When cleavage through a sheet of Mn on Mo sites in the (001) plane of MoSi<sub>2</sub> (space group I4/mmm) (C11b structure, 2.44 Mn per nm² or 1 per 4 primitive cells of the plane, neutral cell, cut between atomic planes 1.33 Å apart, with Si outermost on both sides) is calculated with r²SCAN (remark: not checked against measurements), the change in relaxed work of separation per Mn atom (bulk-to-surface segregation energy, negative if embrittling) is -0.61 eV, the relative change in relaxed work of separation with respect to the pure crystal is -4.9 % and the relaxed work of separation W<sub>sep</sub> (both surfaces combined) is 4.69 J m⁻².